## hydroxylated α-Al2O3(0001) (15.3 bridging OH/nm²), band of the bend of OH bonded to two Al (mixed with the rock of CH3 bonded to Si; the 2nd highest in wavenumber of 3 such; 2 modes per cell) at the reacting site after the step O-H* + SiMe3Cl → O-SiMe3* + HCl, 1.4 nm² cell
rev-vdW-DF2 results
remark: such values missed their lab check in r2SCAN+rVV10; the product may have lower forms
harmonic wavenumber (intensity-weighted mean): 834 cm-1

## Mo3Si [Pm-3n]
PBEsol + defect scattering theory results
remark: not checked against measurements
residual resistivity per at.% of excess Mo (dilute limit, with Mo on Si's site as the compensating defect): 24.8 μΩ cm
residual resistivity per at.% of excess Si (dilute limit, with Si on Mo's site as the compensating defect): 14.5 μΩ cm

## Si-O bond cleavage in SiF3-OB(OH)2 (a borosilicate glass cluster model) by F⁻ in aqueous solution, 3 further explicit waters, etchant at 1 mol/L, associative path
PBE0-D3(BJ)/SMD//B3LYP-D4 results
remark: this method missed its lab check; no saddle was found, so a constrained structure stands in for it
Gibbs energy of the first transition state relative to the separated reactants (Si-F forms, 25 °C): 20.6 kJ/mol

## monoclinic zirconia, hafnium dopant on a zirconium site, in its lowest form at each charge
DFT-HSE06 results
remark: not checked against measurements
relaxation volume (charge 0): -0.4 Å³
slope of the formation energy with tensile biaxial strain in the (001) plane (charge 0): 10 meV/%
slope of the formation energy with tensile strain under uniaxial stress along [100] (charge 0): 1 meV/%

## gas-phase dissociative ionization e⁻ + BMeEt → BMe⁺ + C2H5 + 2 e⁻
r²SCAN-D4//ωB97X-D3(BJ) results
remark: not checked against measurements
thermochemical threshold energy at 0 K: 11.60 eV

## Al7InN8 [Cm], niobium dopant on an indium site, an ordered alloy, with the pure elements as reservoirs
r²SCAN with HSE06 band edges results
remark: not checked against measurements
formation energy with Fermi level in mid gap: -1.61 eV
most stable charge with Fermi level in mid gap: 2 e

## pristine (100) surface of TiN, reaction Mo(MeCp)(CO)2(NO) → Mo(MeCp)(CO)2* + NO* (Mo(MeCp)(CO)2(NO) = dicarbonyl(methylcyclopentadienyl)(nitrosyl)molybdenum), 1.16 nm² cell
optB88-vdW//r²SCAN+rVV10 results
remark: not checked against measurements
reaction energy (from the separated reactants to the adsorbed products, with the surface annealed): -1.56 eV

## the gas-phase ion-pair formation e⁻ + Mo(CO)3(PMe3) → Mo(CO)3⁻ + PMe3⁺ + e⁻
PBE0-D3(BJ)//ωB97X-D3(BJ) results
remark: not checked against measurements
thermochemical threshold energy at 0 K: 8.15 eV

## gas-phase dissociative ionization e⁻ + Ni(CO)(CNMe) → Ni(CO) + CNMe⁺ + 2 e⁻, CNMe: methyl isocyanide
ωB97M-V//ωB97X-D3(BJ) results
remark: not checked against measurements
thermochemical threshold energy at 0 K: 13.33 eV

## a-In-Ga-Zn-O (In:Ga:Zn = 3:1:1) containing an O_i defect, at a site where it rests at charge 0 as a peroxide ion, with O bonded to In at 2.16 Å, In at 2.26 Å, In at 2.42 Å, and O bonded to In at 2.23 Å, In at 2.30 Å, In at 2.35 Å
HSE06 (relaxed in HSE06) results
remark: a learned potential made the glass; not checked against measurements, and a related check on crystals missed; one site in one model
effective correlation energy U: -0.83 eV

## Si(100)-(2×1) slab fully H-capped at the dimers, one H per dimer atom, etch step (*Si)2(*SiH)SiF + HF(g) + H2O(g) → (*Si)(*SiH)SiF2 + *SiH + H2O(g) (HF breaking the Si-Si back bond, with H2O as the proton's relay), 1.18 nm² cell
r²SCAN+rVV10 results
remark: this method missed its lab check on barriers; a higher saddle may lie on the way; the saddle covers only a later part of the step; the saddle covers only part of the step
reverse barrier (from the adsorbed products): 1.54 eV

## formation of 2 O* from surface-bound O2 on the (0001) facet of Ru with 1.3 Cp rings per nm² already adsorbed, 1.59 nm² cell
harmonic transition-state theory on RPBE//rev-vdW-DF2 results
log10 of the backward rate constant in s⁻¹ (300 °C, per site at unit coverages): -16.5